First-principles data

[PBE0-D3(BJ)//ωB97X-D3(BJ)] gas-phase dissociative ionization e⁻ + GaMe(NCO) → Ga(NCO)⁺ + CH3 + 2 e⁻ (remark: not checked against measurements): Eth (thermochemical, 0 K) = 10.69 eV
[B3LYP-D4/C-PCM] transition state in the aqueous cleavage of the Ga-N bond of Ga(OH)2(H2O)-NH2 (a cluster model of GaN) by water, 3 further explicit waters, in pure water, hydrolysis; at this point: Ga-N breaks: Ga–N distance to the leaving group = 3.038 Å, imaginary frequency (absolute value) = 136 cm^-1
[vdW-DF2] TaCl5 adsorbed on Ru(0001), with a quarter layer of O in hcp hollows (2×2), coverage 0.99 per nm², intact (remark: not checked against measurements): ΔE_ads (negative means binding) = -1.66 eV
[r2SCAN on r2SCAN+rVV10 geometries] isolated slab of 12 cation layers cleaved from bulk α-Al₂O₃ (corundum, R3̄c) along the (101̄0) plane, indices based on a 4.8 × 4.8 × 13.0 Å unit cell, F substituted for 3 O per 62 Å² on each face, 2 F per O removed (remark: not checked against measurements): surface formation energy (mean of both faces, relative to the crystal and free HF and H2O at 0 K) = 0.39 J/m2, energy relative to the bulk α (corundum, R-3c) phase and free HF and H2O at 0 K = 62.5 meV per cation, E_sub per substitution of 2 F for one O on the pristine slab, using HF and producing H₂O (negative when energetically favoured) = -2.574 eV, magnitude of the vacuum-level offset between the two faces = 0.01 eV
[rev-vdW-DF2] activated complex for boron diffusion into the aluminum-terminated (110) face of Al₃Ta, between the most favorable on-surface site and the most favorable site in the first 2.15 Å below the surface, 1.4 B atoms/nm² (remark: the saddle leads to a state with a displaced host atom): frozen-host vibration frequency of the boron atom for the softer of its two modes transverse to the path = 470 cm^-1, wavenumber ν̃ of the higher of two localised B modes across the path in a static lattice = 552 cm^-1
[PBE0-D3(BJ)/SMD//B3LYP-D4] Ta–O bond cleavage in TaO(OH)₂-OTaO(OH)₂ (a cluster model of Ta₂O₅) by HF₂⁻ in aqueous solution, 3 additional explicit waters, etchant concentration 1 mol/L, via initial coordination of the entering group to the metal (remark: this method missed its lab check; rough, as its top isn't a saddle; the metal has fewer neighbors than in many solids, so may react far more easily than its film; the metal may hold too few waters; ωB97M-V's barriers on metals are below measured ones; forms with a further bridge, which can be much lower, were left out): largest free energy barrier at 25 °C measured from the reactants or any preceding minimum = 68.2 kJ mol⁻¹, log10 of the Eyring rate constant per bond (s⁻¹) at 25 °C and 1 M etchant = 0.9
[harmonic transition-state theory on rev-vdW-DF2] surface reaction CH₃CHCH₂_ads → CH₂CHCH₂_ads + H_ads on single-crystal Rh(111) (remark: this method missed its lab check on barriers): lg(k_fwd/s⁻¹) at 200 °C = 9.9, lg(k_fwd/s⁻¹) at 300 °C = 10.4, lg(k_fwd/s⁻¹) at 400 °C = 10.7, log10 of the reverse rate constant in s⁻¹ at 300 °C, per site at unit coverages = 6.4, log10 of the reactive uptake coefficient per gas-surface collision at T = 300 °C = 0.0
[ωB97M-V//ωB97X-D3(BJ)] gaseous iPr-amd⁺, rearranged, cation of: the neutral radical of the N,N'-diisopropylacetamidinato ligand: multiplicity of the electronic ground state = 1
[rev-vdW-DF2] the reaction C2H2* + O* → CHC* + OH* on W(110) (remark: this method missed its lab check): activation barrier from reactants adsorbed at infinite separation = 1.89 eV
[CCSD(T)//ωB97X-D3(BJ)] reaction MoH(CO)(g) + e⁻ → Mo(CO)⁺(g) + H⁻(g) + e⁻ (remark: not checked against measurements): Eth (thermochemical, 0 K) = 8.42 eV
[ωB97X-D3(BJ)] gaseous Hf(NMe2)2(OiPr)⁻, singlet, anion of: bis(dimethylamido)(isopropoxo)hafnium: shortest centre–ligand Hf–N bond distance = 2.078 Å, max. central atom-ligand distance d(Hf-N) = 2.088 Å, R_Hf–O = 1.963 Å, N-Hf-N bond angle = 107 degrees, θ_min(N–Hf–O) = 112 degrees, largest N–Hf–O bond angle = 141 degrees
[PBEsol + transition-state theory with r2SCAN vibrations] Al3 Zr4 [P6/mmm, no. 191], 0.2 at.% Al-rich (remark: the same calculation in r2SCAN missed its lab check on diffusion in compounds; leaves out a mechanism that could be faster; a lower path may exist): local Arrhenius slope −kB ∂ln D/∂(1/T) at 300 °C for net-transport, non-tracer D of Zr within the basal plane = 4.44 eV, common logarithm of the basal-plane net-transport diffusivity (not the tracer value) of zirconium in cm²/s at 100 °C = -61.9, common logarithm of the basal-plane net-transport diffusivity (not the tracer value) of zirconium in cm²/s at 300 °C = -41.0, common logarithm of the basal-plane net-transport diffusivity (not the tracer value) of zirconium in cm²/s at 400 °C = -35.2
[r²SCAN] amorphous In-Ga-Zn oxide (In:Ga:Zn = 2:3:1), O atom (neighbours Ga at 1.88 Å (which has 4 O), Zn at 1.94 Å (4 O), In at 2.33 Å (5 O); 1.53 Å from the defect) at an O vacancy (charge +2; the missing O was bonded to 2 In, 1 Ga and 1 Zn; nearest metals Ga at 1.7 Å, Zn at 2.1 Å, In at 2.4 Å, In at 2.5 Å and In at 3.5 Å) (remark: not checked against measurements; a learned potential made the glass; includes a lasting rearrangement of the glass; without the cell's charged background, about 0.2 eV higher per unit of positive charge; with the core hole its sign may differ): initial-state O 1s core-level binding energy shift relative to the O average in the defect-free film = 0.60 eV, change in the atom's initial-state O 1s binding energy on introducing the defect = 1.06 eV
[r²SCAN] Si (silicon) [Fd3̄m, no. 227], Sb_Si at a 60-degree perfect dislocation, Burgers vector 1/2⟨110⟩, line along ⟨110⟩, glide plane (111), core structure: glide set, with a 5/7 ring and its core atoms paired along the line, one defect per 15.4 Å of line: distance between Sb and its closest neighboring atom at the core, charge +1 = 2.59 Å, net atomic charge of Sb at the dislocation core from Löwdin population analysis, charge state +1 = 0.28 e, distance r from the core center, most stable site, charge state +1 = 3.7 Å, Voronoi excess volume, before segregation, of its most favourable core site at charge +1 = 13.2 %
[PBE0-D3(BJ)] gas-phase reaction MgH2 + NH3 → MgH(NH2) + H2 (remark: not checked against measurements): heat of reaction at 298 K (ΔH, negative if exothermic) = -40.5 kJ mol⁻¹, entropy change of the reaction at 298 K and 1 bar = -5 J/(mol K)
[CCSD(T)//PBE0-D3(BJ)] the gas-phase reaction Y(NEtMe)3 → Y(NHMe)(NEtMe)2 + C2H4 (remark: not checked against measurements): heat of reaction at 298 K (ΔH, negative if exothermic) = 79.8 kJ mol⁻¹
[transition-state theory on rev-vdW-DF2//r2SCAN+rVV10] OH-terminated amorphous SiO₂ (4.1 OH nm⁻²), reaction O-H* + Ru(acac)3 → O-Ru(acac)2* + Hacac (Ru(acac)3 = tris(acetylacetonato)ruthenium) at a full inhibitor layer of acetic acid (bound by AcOH + OH* → C2H3O2* + H2O; 3.4 per nm²), 1.45 nm² periodic slab, gas held at 10 Pa (remark: not checked against measurements; an unconfirmed saddle; crowded by its periodic images; one patch of a glass that a learned potential made; the slab has a lower form; with estimated vibrations): lg(r_net / s⁻¹) per site, competing pathways excluded, T = 150 °C = -22.3, lg(r_net / s⁻¹) per site, competing pathways excluded, T = 250 °C = -19.0, lg(r_net / s⁻¹) per site, competing pathways excluded, T = 350 °C = -16.7
[r²SCAN] underdense amorphous InGaZnO₄ of density 5.24 g/cm³, O atom (bonded to 1 In and 2 Ga; 3.14 Å from the defect) at an O vacancy holding one H (charge -1; as H on metal; the missing O was bonded to 1 Ga and 2 Zn; nearest metals Zn at 1.6 Å, Ga at 1.7 Å, Zn at 2.1 Å, Zn at 2.8 Å and Zn at 3.7 Å) (remark: such values missed their lab check; a learned potential made the glass; it may ionize in a larger cell; metals trap two of the electrons, and in HSE06 such forms are almost never as stable as charge +1): C_Q(¹⁷O) = 5.37 MHz, asymmetry parameter of the nuclear quadrupole interaction = 0.36
[r2SCAN+rVV10] rutile cell of 8 TiO₂ formula units in which 1 Ga and 1 P occupy Ti sites, lowest-energy config. found, stress = 0, SG Cm, ideal rutile axes, a ≤ b (remark: not checked against measurements; functionals give different space groups; the cell is polar, so this may be a frozen ferroelectric's response; undoped rutile TiO2 comes out much too soft; includes local shifts around the defects): ionic polarisation (point-charge model, formal valences) = 16.4 μC/cm2
[rev-vdW-DF2] Ge in place of one Al atom in the top plane of the Al-terminated γ-TiAl(110) surface, indices of the four-atom cell (remark: this method missed its lab check on pure metals): substitution energy of Ge for Al relative to bulk Ge and bulk Al = -0.59 eV, E_seg (vs. equivalent site 5.5 Å deep, negative when this site is preferred) = -0.31 eV
[GGA-PBEsol] Al_3 on β-Mo₂N-structured tetragonal W₂N(001), bare surface, most stable flat-lying geometry (remark: the surface is metastable, as it has a lower form): shortest Al-Al bond length in the cluster = 2.91 Å, shortest bond length to surface N = 1.95 Å, net Bader charge of the cluster = 2.23 e, total Hirshfeld spin moment of the cluster = 0.0 μ_B, cluster/support interaction energy with the isolated cluster kept at its adsorbed geometry (positive for attraction) = 9.93 eV
[r2SCAN ΔSCF on HSE06 geometries] (001)Si/Si₃N₄ structure, Si atom (bonded to 4 N at 1.72 to 1.78 Å; 3.5 Å from the defect's centre; 3.5 Å into the amorphous Si3N4 from the interface) at interstitial H (charge -1; 1.1 Å into the amorphous Si3N4 from the interface) in a stack (remark: atoms' shifts narrowly missed their lab check; one small model of the interface; the frozen core made Si's shifts 12% too large in test molecules): Si 2p core-level shift (CLS) referenced to the same atom in the defect-free cell = -0.36 eV
[r2SCAN+rVV10//rev-vdW-DF2] MoOCl₄ adsorbed on the silicon-terminated (112) face of tetragonal MoSi₂ already covered with 7.3 hydrogen atoms per square nanometer, supercell area of 1.24 nm² (remark: the same calculation in rev-vdW-DF2 missed its lab check on clean surfaces; the layer rearranges into a higher form than its reference, and a lower one may exist): binding energy to the surface (negative if bound) = -2.56 eV
[HSE] monoclinic zirconia [P2₁/c, no. 14], rhenium substituting for zirconium (Re_Zr), spin state with total moment 2 μB for defect charge -1 and 1 μB for defect charge -2, metastable form of the defect at charge -2 (remark: one charge is never the lowest (negative U); such values missed their lab check): Franck–Condon energy EFC in final charge state -1, from the ground-state geometry of initial charge state -2 = 1.51 eV, Huang-Rhys parameter for charge state -1, from the relaxed geometry of charge state -2 = 54, 1D effective phonon energy ħΩ, charge -1, -1/-2 CCD = 24 meV, 1D effective phonon energy ħΩ, charge -2, -1/-2 CCD = 19 meV